Calculated properties

When monoclinic Bi3FeMo2O12 is calculated with PBEsol, the computed energy gap is 1.3 eV.